At the r2SCAN on HSE06 geometries level, Ga substituting for Zr (GaZr) in monoclinic zirconia (charge +2, spin 3/2, about C1 symmetry, nucleus: O with 1 Ga at 2.17 Å and 2 Zr at 2.29 to 2.36 Å, with the most spin) (remark: a lower, rearranged state exists; in a test radical the isotropic part was over 25% off the all-electron value) shows an isotropic ¹⁷O HFCC of -34.0 MHz and a ¹⁷O anisotropic hfi parameter (A∥ − a)/2 of -39.0 MHz.
At the DD-PBE0 on HSE06 geometries level, Ni substituting for Ti (NiTi) in rutile (titanium dioxide) (charge +1, spin 1/2, about C1 symmetry, nucleus: O with 3 Ti at 1.89 to 2.05 Å, 2.78 Å from the atom with the most spin, mean of 2 alike) (remark: this charge is never the stable one; the ground state is unsure) shows an isotropic ¹⁷O HFCC of -3.95 MHz, a ¹⁷O anisotropic hfi parameter (A∥ − a)/2 of -4.80 MHz, a ¹⁷O C_Q of 1.44 MHz and an atomic spin population (Voronoi partitioning) of 0.027 electrons.